Calculated properties

Crystal & Space group & System & Functional & Result \\
\hline
(010)-oriented ordered Sn$_{0.5}$Ge$_{0.25}$Si$_{0.25}$ surface & Ama2 & 12.1 Å slab, dangling bonds saturated with H & optB88-vdW & electron affinity (EA) 4.30 eV \\
(100)-oriented MgPt$_2$Al surface & I4/mmm & thickness t = 4.1 Å & PBEsol & surface energy 1.51 J/m2 \\
In3Ga2As2Sb3 & Imm2 & neutral As vacancy (next to 4 Ga), 30-atom cell, from the pure elements & r²SCAN & energy of formation 2.77 eV \\
(11$\bar{2}$0)-oriented Hf$_3$N surface & P6$_3$22 & thickness t = 8.3 Å & r²SCAN & density of states N(E) averaged over approximately E$_F$ ± 0.2 eV 0.944 states/eV per atom \\